Task: estimate the transition-state theory on r2SCAN+rVV10 result for the etch step (*Si)2GeF2 → the surface without it + GeF2(g) (GeF2 leaving; once the site has reacted with 1 F2; Ge in place of the reacting Si atom) on Si(100) 2×1 with both atoms of every dimer bearing one F (surface unit cell of 1.18 nm²) (remark: this method missed its lab check on barriers; the products lie above the transition state).
Answer: log10 k for crossing the barrier at 25 °C (k in s⁻¹) -19.7, log10 k for crossing the barrier at 250 °C (k in s⁻¹) -5.1 and log10 k for crossing the barrier at 600 °C (k in s⁻¹) 2.6

Q: What does transition-state theory on RPBE//r2SCAN+rVV10 give for the etch step (*O)2SiF2 + HF(g) + HF(g) → (*O)SiF3 + *OH + HF(g) (HF breaking the Si-O back bond, with a second HF as the proton's relay; once the site has reacted with 1 HF) on amorphous SiO2 with 4.1 OH per nm² (at a site where one Si atom starts bonded to F at 1.57, F at 1.57, O at 1.61, O at 1.61 Å, 1.45 nm² cell) (remark: r2SCAN+rVV10 missed its lab check on barriers; one patch of a glass that a learned potential made; one site of one small amorphous model; the surface is metastable, as it has a lower form)?
A: The log10 k_ads→TS (s⁻¹) at 25 °C, adsorbed state as reactant is -11.6, the log10 k_ads→TS (s⁻¹) at 250 °C, adsorbed state as reactant is -1.7 and the log10 k_ads→TS (s⁻¹) at 600 °C, adsorbed state as reactant is 3.6.

Task: estimate the transition-state theory on HSE06-D3(BJ)//r2SCAN+rVV10 result for the reaction H* + H* → H2(g) (recombinative desorption) at the two atoms of one dimer (Ge-H and Ge-H) on H-covered Si0.5Ge0.5(001)-2×1, strained to the lattice of Si (−2.0%) (2.36 nm² cell) (remark: r2SCAN+rVV10 missed its lab check on barriers; a higher saddle may lie on the way; one random arrangement of the alloy; other bonds change too; the surface rearranged as it relaxed).
Answer: log10 k (k in s⁻¹) at 400 °C -2.7, log10 k (k in s⁻¹) at 600 °C 1.1, log10 k (k in s⁻¹) at 800 °C 3.5 and log10 k (k in s⁻¹) at 1000 °C 5.1